Calculated properties

According to r2SCAN+rVV10, a surface F atom (bonded to Zr of the adsorbate; accepting 3 H bonds from N; 0.4 Å above the adsorbate-free surface's top heavy atom) beside reacted Zr(NMe2)4 (split into C6H18FN3Zr (with F from the slab, with no bond to the surface) and C2H6N (on Si)) on β-Si3N4(0001) with 6.0 F and 6.0 NH per nm² (coverage 0.67 per nm²) (remark: other products may be lower) has a d(F–Zr_ads) of 1.99 angstrom and a shortest d(H···A) of the accepted N–H···A hydrogen bonds of 2.06 angstrom.